DFT results

compound & space group & case & functional & result \\
\hline
Pd$_5$Si$_2$ & C2/c & - & DFT-r2SCAN & average volume per atom 14.7 Å³/atom \\
RbInO & C2/m & - & optB86b-vdW & magnetic moment per atom 0.00 μB/atom \\
GdRhTe & F-43m & - & r2SCAN+rVV10 & magnetic moment per atom 2.33 μB/atom \\
brownmillerite Sr2In2O5 & Ima2 & Ni on In's site & the study of a defect in DD-RSH-CAM (with r2SCAN's lattice and size correction) & acceptor charge transition level (CTL) of the defect above E$_V$ in DD-RSH-CAM 0.98 eV; depth of the deepest CTL from the closest band edge (DD-RSH-CAM functional) 0.98 eV \\